| formula | space group | system | functional | remark | result |
|---|---|---|---|---|---|
| an isolated pair of neutral Mn and Se atoms | - | lowest electronic state found, head-on collision, by centre-of-mass energy | scalar-relativistic CCSD(T) | not checked against measurements | distance of closest approach (at 1 eV) 1.744 Å; distance of closest approach (at 3 eV) 1.662 Å; distance of closest approach (at 10 eV) 1.495 Å; distance of closest approach (at 30 eV) 1.279 Å; distance of closest approach (at 300 eV) 0.788 Å; distance of closest approach (at 1000 eV) 0.552 Å |
| beta-Si$_3$N$_4$ | P6$_3$/m | Zr$_{Si}$, charge -1, spin 1/2, about Cs symmetry, nucleus: Si with 4 N at 1.66 to 1.77 Å, 2.94 Å from the atom with the most spin | HSE | the isotropic part lacks core polarization | principal ²⁹Si hyperfine value (smallest in size) -23.2 MHz; principal ²⁹Si hyperfine value (middle in size) -23.7 MHz; principal ²⁹Si hyperfine value (largest in size) -25.8 MHz |
| rutile modification of TiO$_2$ | - | (110) film at -0.5% biaxial strain, space group Cmmm, the ideal rutile cell's axes a ≤ b | DFT-LDA | the same calculation in r2SCAN+rVV10 missed its lab check; r2SCAN+rVV10 missed a lab check of how strain shifts anatase's soft mode; undoped rutile TiO2 comes out much too soft | soft-mode frequency along a 117 cm-1; soft-mode frequency along b 117 cm-1; soft-mode frequency along c 99 cm-1; soft-mode share of the ionic permittivity along a 0.65; soft-mode share of the ionic permittivity along b 0.65; soft-mode share of the ionic permittivity along c 0.19 |
| amorphous silicon nitride with 20 at.% incorporated H (SiN:H, simulated as Si$_{44}$N$_{62}$H$_{26}$) | - | reaction Si-H + CH3OH → Si-OCH3 + H2 of one molecule with one Si-H bond, one bond (1.47 Å) selected as representative, nearest neighbors of the attacked Si: H 1.47 Å, N 1.69 Å, N 1.70 Å, N 1.71 Å, leaving H bonded to 1 Si | transition-state theory on r2SCAN+rVV10 | not checked against measurements; the glass is a bond-switching model; no tunnelling or back reaction | log10 of the prefactor in s⁻¹ (including the zero-point term, 25 °C) 12.8; log10 of the rate constant in s⁻¹ (once the molecule is beside the bond, 400 °C) -8.6; log10 of the rate per bond in s⁻¹ (in equilibrium with the gas at 1 bar, 400 °C) -9.4; log10 of the prefactor in s⁻¹ (including the zero-point term, 400 °C) 11.7; log10 of the rate constant in s⁻¹ (once the molecule is beside the bond, 900 °C) -0.3; log10 of the rate per bond in s⁻¹ (in equilibrium with the gas at 1 bar, 900 °C) -3.6 |